First-principles data

TASK gives a sheet of PtTeCl₂ [P-1, triclinic] (layer number N = 1) a theoretical energy gap of 2.01 eV.